Simulation summary

Ti₉C₄ in P31m, compare: mixture by DFT (PBEsol) -> electronic band gap from the PBE functional revised for solids (PBEsol) 0.00 eV